{"compound": "freestanding HfO2 membrane with (011) faces and 8 cation layers, derived from the polar oIII polymorph (Pca2_1)", "system": "polar axis [001], adsorbates: F⁻ (positive face) and H⁺ (negative face), 1 each per 37 Å²", "method": "LDA on r2SCAN+rVV10 geometries", "remark": "not checked against measurements; sensitive to the arrangement of H", "vacuum-level shift on going from the negatively to the positively polarised face [eV]": 2.38}
{"compound": "freestanding Hf0.5Zr0.5O2 membrane with (111) faces and 5 cation layers, derived from the polar oIII polymorph (Pca2_1)", "system": "polar axis c, Hf and Zr in alternate planes, in-plane lattice relaxed, with areas as cut, with 1 × (OH⁻ added on the positive face and H⁺ added on the negative face) per 45 Å² cell", "method": "r2SCAN on r2SCAN+rVV10 geometries", "remark": "not checked against measurements; sensitive to the arrangement of H", "vacuum-level shift on going from the negatively to the positively polarised face [eV]": 0.11}
{"compound": "freestanding ZrO2 membrane with (001) faces and 6 cation layers, derived from the polar oIII polymorph (Pca2_1)", "system": "polar axis: c, biaxial strain: -1.5%, adsorbates per 26 Å² cell: 1 OH⁻ (positive face) + 1 H⁺ (negative face)", "method": "LDA on r2SCAN+rVV10 geometries", "remark": "not checked against measurements; sensitive to the arrangement of H", "vacuum-level shift on going from the negatively to the positively polarised face [eV]": -0.43}